At the optB88-vdW on rev-vdW-DF2 geometries level, an ordered monolayer of the phosphonic acid C6H7O3P (R-PO(OH)2 → RPO3* + H2, R = phenyl) on Au(111) (clean surface) (3.92 molecules/nm², 2 per cell) (remark: this kind of calculation missed its lab check; such changes were mostly too negative; noisy by about 0.05 eV; without the herringbone reconstruction) shows a work function shift relative to the uncoated surface of -0.17 eV.
At the optB88-vdW on rev-vdW-DF2 geometries level, an ordered monolayer of the carboxylic acid C9H18O2 (R-COOH → RCOO* + H*, R = octyl, H* on a surface anion) on clean (10-10) facet of AlN (4.32 molecules/nm², 2 per cell) (remark: this kind of calculation missed its lab check; such changes were mostly too negative) shows a change in work function after coating, taken as the vacuum-level step with band bending neglected of -0.53 eV.
According to r2SCAN+rVV10 on rev-vdW-DF2 geometries, an ordered monolayer of the thiol C11H24S (R-SH → RS* + ½ H2, R = undecyl) on bare Ir(111) (3.93 molecules per nm², 1 per cell) (remark: this kind of calculation missed its lab check; such changes were mostly too negative) has a work function shift relative to the uncoated surface of -1.95 eV.
At the r2SCAN+rVV10 on rev-vdW-DF2 geometries level, an ordered monolayer of the thiol C18H38S (R-SH → RS* + ½ H2, R = octadecyl) on Re(0001) (clean surface) (5.08 molecules/nm², 1 per cell) (remark: this kind of calculation missed its lab check; such changes were mostly too negative) shows a work function shift relative to the uncoated surface of -1.84 eV.
At the r2SCAN+rVV10 on rev-vdW-DF2 geometries level, an ordered monolayer of the silanetriol C8H20O3Si (O-H* + R-Si(OH)3 → O-Si(OH)2R* + H2O, R = octyl) on hydroxylated rutile SnO2(110), with 4.7 terminal OH and 4.7 bridging OH per nm² (4.66 molecules per nm², 2 per cell) (remark: this kind of calculation missed its lab check; sensitive to the slab's thickness; such changes were mostly too negative; the silanes aren't cross-linked) shows a change in work function after coating, taken as the vacuum-level step with band bending neglected of 0.01 eV.
According to optB88-vdW on rev-vdW-DF2 geometries, an ordered monolayer of the alcohol C8H18O (R-OH → RO* + H*, R = octyl, H* on a surface anion) on Al2O3(1-102) (α phase, clean surface) (4.11 molecules/nm², 1 per cell) (remark: this kind of calculation missed its lab check; such changes were mostly too negative) has a change in work function after coating, taken as the vacuum-level step with band bending neglected of -0.51 eV.
At the r2SCAN+rVV10 on rev-vdW-DF2 geometries level, an ordered monolayer of the thiol C12H26S (R-SH → RS* + H*, R = dodecyl, H* on a surface anion) on bare RuO2(110) (2.55 molecules per nm², 1 per cell) (remark: this kind of calculation missed its lab check; r2SCAN+rVV10's magnetism here may be an artefact; such changes were mostly too negative; without spin, though the layer may be magnetic) shows a work function shift relative to the uncoated surface of -0.78 eV.
According to optB88-vdW on rev-vdW-DF2 geometries, an ordered monolayer of the sulfonic acid C6H6O3S (R-SO3H → RSO3* + H*, R = phenyl, H* on a surface anion) on clean (10-10) facet of GaN (2.43 molecules/nm², 2 per cell) (remark: this kind of calculation missed its lab check; such changes were mostly too negative) has a change in work function after coating, taken as the vacuum-level step with band bending neglected of -0.60 eV.
At the optB88-vdW on rev-vdW-DF2 geometries level, an ordered monolayer of the alkyne C14H26 (R-C≡CH → RCC* + ½ H2, R = dodecyl) on Pt(111) (clean surface) (3.75 molecules/nm², 1 per cell) (remark: this kind of calculation missed its lab check; such changes were mostly too negative; noisy by about 0.05 eV) shows a work function shift relative to the uncoated surface of -2.33 eV.
At the BEEF-vdW on rev-vdW-DF2 geometries level, an ordered monolayer of the carboxylic acid C5H10O2 (R-COOH → RCOO* + H*, R = butyl, H* on a surface anion) on clean rutile TiO2 (110) surface (2.61 molecules/nm², 1 per cell) (remark: this kind of calculation missed its lab check; sensitive to the slab's thickness; such changes were mostly too negative) shows a change in work function after coating, taken as the vacuum-level step with band bending neglected of -1.32 eV.
According to r2SCAN+rVV10 on rev-vdW-DF2 geometries, an ordered monolayer of the phosphonic acid C12H11O3P (R-PO(OH)2 → RPO3H* + ½ H2, R = biphenyl-4-yl) on bare Rh(111) (3.22 molecules per nm², 1 per cell) (remark: this kind of calculation missed its lab check; such changes were mostly too negative) has a work function shift relative to the uncoated surface of -1.28 eV.
According to rev-vdW-DF2, an ordered monolayer of the thiol C4H10S (R-SH → RS* + H*, R = butyl, H* on a surface anion) on pristine (010) surface of β-Ga2O3 (1.46 molecules/nm², 1 per cell) (remark: this kind of calculation missed its lab check; such changes were mostly too negative) has a change in work function after coating, taken as the vacuum-level step with band bending neglected of -1.51 eV.